## the gas-phase dissociative ionization e⁻ + MoO2Cl(OEt) → MoO2Cl + OEt⁺ (rearranged) + 2 e⁻
B2GP-PLYP-D3(BJ)//ωB97X-D3(BJ) results
remark: not checked against measurements
thermochemical threshold energy at 0 K: 10.68 eV

## the gas-phase dissociative electron attachment e⁻ + CH2(SiH3)2 → SiH3CHSiH3⁻ + H, parent molecule: 1,3-disilapropane
CCSD(T)//ωB97X-D3(BJ) results
remark: not checked against measurements
thermochemical threshold energy at 0 K: 2.35 eV

## gas-phase dissociative electron attachment e⁻ + Mo(NMe2) → Mo⁻ + NMe2
CCSD(T)//ωB97X-D3(BJ) results
remark: not checked against measurements
thermochemical threshold energy at 0 K: 1.54 eV

## electron-attachment-induced HCHO loss from gas-phase OCH<sub>2</sub>CF<sub>3</sub> giving CF<sub>3</sub>⁻, parent molecule: 2,2,2-trifluoroethoxyl radical
B2GP-PLYP-D3(BJ)//ωB97X-D3(BJ) results
remark: not checked against measurements
thermochemical threshold energy at 0 K: -0.94 eV

## dissociative electron attachment to gas-phase C<sub>2</sub>F<sub>3</sub>Cl yielding Cl⁻ and C<sub>2</sub>F<sub>3</sub>, parent molecule: chlorotrifluoroethylene
CCSD(T)//ωB97X-D3(BJ) results
remark: not checked against measurements
thermochemical threshold energy at 0 K: 0.60 eV

## electron-induced fragmentation of a free Ru(C<sub>2</sub>H<sub>4</sub>) molecule into a singly charged ruthenium cation, neutral C<sub>2</sub>H<sub>4</sub> and 2 outgoing electrons
B2GP-PLYP-D3(BJ)//ωB97X-D3(BJ) results
remark: not checked against measurements; an atom's spin-orbit lowering may be too small
thermochemical threshold energy at 0 K: 8.71 eV

## the gas-phase dissociative ionization e⁻ + VMe4 → VMe3⁺ (rearranged) + CH3 + 2 e⁻
B2GP-PLYP-D3(BJ)//ωB97X-D3(BJ) results
remark: not checked against measurements
thermochemical threshold energy at 0 K: 8.83 eV

## electron-impact cracking of Ir(CO)<sub>2</sub>(NO) gas to Ir(CO)(NO)⁺ + CO + 2e⁻
CCSD(T)//ωB97X-D3(BJ) results
remark: not checked against measurements; some of this molecule's thresholds have a large triples correction; spin-contaminated
thermochemical threshold energy at 0 K: 10.24 eV

## ionizing collision of an electron with a free CaH molecule yielding Ca + H⁺ + 2e
ωB97M-V//ωB97X-D3(BJ) results
remark: not checked against measurements
thermochemical threshold energy at 0 K: 15.12 eV

## the gas-phase dissociative ionization e⁻ + In(CH2tBu)Cl2 → InCl2 + CH2tBu⁺ (rearranged) + 2 e⁻
B2GP-PLYP-D3(BJ)//ωB97X-D3(BJ) results
remark: not checked against measurements
thermochemical threshold energy at 0 K: 9.11 eV

## the gas-phase dissociative electron attachment e⁻ + W(NH2)2 → W(NH2) + NH2⁻
ωB97M-V//ωB97X-D3(BJ) results
remark: not checked against measurements; a ground state's spin is unsure
thermochemical threshold energy at 0 K: 3.17 eV

## ion-pair process e⁻ + AlH<sub>3</sub>(OH<sub>2</sub>) → [AlH<sub>3</sub>]⁻ + [H<sub>2</sub>O]⁺ + e⁻ (gas phase)
CCSD(T)//ωB97X-D3(BJ) results
remark: not checked against measurements
thermochemical threshold energy at 0 K: 12.92 eV